Computed values

calcium scandium plutonium oxide CaScPuO6 [P-31c, #163] by r²SCAN+U -> net spin moment 0.1 μ_B/atom
K2LiF4 [C2/m] by r2SCAN meta-GGA -> net spin moment 0.1 μ_B/atom
TiFeCoIn [F-43m] by r2SCAN meta-GGA -> net spin moment 0.0 μ_B/atom
Ni-Pd-Au compound NiPd6Au2 [Fmmm, #69] by r2SCAN meta-GGA -> net spin moment 0.3 μ_B/atom
CsPuH2Br8 [P-1, #2] by r²SCAN+rVV10 -> net spin moment 0.0 μ_B/atom
Pd-Pt compound Pd3Pt5 [P4/mmm, #123] by r2SCAN meta-GGA -> net spin moment 0.3 μ_B/atom
cobalt oxide CoO2 [Pbcn, #60] by r²SCAN+U -> net spin moment 0.3 μ_B/atom
Ag6SeF5 [C2/m, #12] by r2SCAN meta-GGA -> net spin moment 0.0 μ_B/atom